DFT results

rSCAN gives a sheet of arsenious sulfide a conduction band minimum below the vacuum level of 3.80 eV.
PBE+D3(BJ) predicts that a sheet of ordered Sn0.5Ge0.5O2 has a conduction band minimum below the vacuum level of 6.14 eV.
DFT-HSE06 predicts that a sheet of HfZrS4 (+0.75% biaxial strain in its plane) has a conduction band minimum below the vacuum level of 4.96 eV.
PW91 gives a sheet of SnGeBi4Se8 a conduction band minimum below the vacuum level of 4.96 eV.
DFT-r2SCAN predicts that a sheet of Hf2TiS6 has a conduction band minimum below the vacuum level of 5.59 eV.
DFT-PBEsol predicts that a sheet of nickelous chloride has a conduction band minimum below the vacuum level of 5.36 eV.
DFT (LDA) predicts that a sheet of CrMoO6 (strained -1% along both in-plane axes) (remark: doubtful) has a conduction band minimum below the vacuum level of 7.62 eV.
SCAN predicts that a sheet of MnBi2Se4 has a conduction band minimum below the vacuum level of 4.47 eV.
HSE06+D3(BJ) predicts that a sheet of diarsenic triselenide (uniaxially strained by -1.2% along a shortest lattice vector) has a conduction band minimum below the vacuum level of 3.96 eV.
DFT-r2SCAN predicts that a sheet of PtS2 has a conduction band minimum below the vacuum level of 4.63 eV.
DFT-PBE predicts that a sheet of GaSbSe2Te (+3% biaxial strain in its plane) (remark: doubtful) has a conduction band minimum below the vacuum level of 5.37 eV.
DFT-PBE predicts that a sheet of moly disulfide has a conduction band minimum below the vacuum level of 4.30 eV.
PBE+SOC gives a sheet of Sc2Se2Te (+3.6% biaxial strain in its plane) a conduction band minimum below the vacuum level of 4.49 eV.
HSE06@PBE gives a sheet of cadmium diiodide a conduction band minimum below the vacuum level of 3.46 eV.
PBE+D3(BJ) predicts that a sheet of ordered In0.75Ga0.25Te (strained +3% along both in-plane axes) has a conduction band minimum below the vacuum level of 4.48 eV.
PW91 gives a sheet of gallium monoselenide a conduction band minimum below the vacuum level of 4.08 eV.
HSEsol predicts that a sheet of HAlO2 (uniaxial strain εyy = +1.2%, y in-plane and ⊥ shortest lattice vector) (remark: doubtful: the run may have ended in a false, metastable or unconverged electronic or spin state) has a conduction band minimum below the vacuum level of 1.17 eV.
DFT-PBE gives a sheet of PbSnO2 (strained +2% along both in-plane axes) (remark: doubtful) a conduction band minimum below the vacuum level of 3.22 eV.
HSE06@PBE gives a sheet of Bi3SbS6 (remark: doubtful) a conduction band minimum below the vacuum level of 5.09 eV.
DFT-PBEsol gives a sheet of Bi2InSb3Se9 (remark: doubtful) a conduction band minimum below the vacuum level of 4.77 eV.
DFT-PBE predicts that a sheet of VReS4 has a conduction band minimum below the vacuum level of 4.53 eV.
PW91 gives a sheet of MoW3S2Se6 (remark: doubtful) a conduction band minimum below the vacuum level of 3.64 eV.
rSCAN predicts that a sheet of CaH2O2 has a conduction band minimum below the vacuum level of 0.85 eV.
DFT-PBE predicts that a sheet of MoSTe (remark: doubtful) has a conduction band minimum below the vacuum level of 3.40 eV.